First-principles data

formula	space group	case	method	remark	result
MgCu5Ga2	P4/mmm	neutral Cu vacancy (14-fold site), 32-atom cell	GGA-PBEsol	-	density of states within about 0.4 eV of the Fermi energy 0.278 states/eV per atom
I1 Sc1 Te1	P3m1	2D sheet, 1 layer thick	r2SCAN+D3(BJ)	doubtful	CBM depth below vacuum 3.6 eV